Computed values

DFT (r2SCAN) gives ZrNb2C3(0 1 0) [Immm, No. 71] a work function of 3.4 eV. DFT (r2SCAN) predicts that Nb5SiB2 T2 phase(1 0 0) has a work function of 3.4 eV.